First-principles data

Compound; Case; Theory; Remark; Minimum bond distance r_min(Zr–O) [Å]; Maximum Zr–O bond length [Å]; r(Zr_surf–N_ads) [Å]
hydroxylated m-ZrO2(-111) slab with 4.5 bridge-bonded OH per nm² of surface; "surface Zr atom (bonded to 6 O, and to N of the adsorbate; 1.5 Å below the adsorbate-free surface's top heavy atom; one of 2 alike) beside intact adsorbed HfCp(NMe2)3, at a coverage of 0.75/nm²"; r²SCAN+rVV10; "partly dissociated, with a bond stretched by over 18%; at best metastable, as a reacted form is lower; a bond of the surface opens"; 2.08; 2.29; 2.54